Computed values

compound, space group, system, theory, remark, "change in work of separation per Ag solute atom vs. the undoped crystal, without surface relaxation [eV]", ideal cleavage strength (rigid separation) [GPa], relative change in maximum cleavage stress compared with the pristine crystal [%]
cobalt (Co), "P63/mmc, #194", "(0001) cleavage with Ag replacing Co atoms at the fracture plane, Ag coverage 4.78 atoms nm⁻² or 1 per 4 primitive 1×1 cells, no net cell charge, cleavage through a 1.98 Å interlayer gap", DFT-PBEsol, not checked against measurements, -0.87, 32.2, -11.3